Simulation summary

Q: What does PBEsol at r2SCAN's lattice give for a C(O) center in HfO2 (hafnium oxide) [Pca21, orthorhombic] (charge state +3, 4-fold coordinated O site, C1 symmetry)?
A: The mean C–O distance (defect C to 2 O neighbours) is 1.394 Å.